DFT results

Calculations on interstitial N next to a vacancy of Al in HfAl (space group Cmcm) (in a hole beside the vacant site) with r2SCAN (remark: not checked against measurements) yield a formation energy relative to that of off-center N on Al's site of -0.41 eV.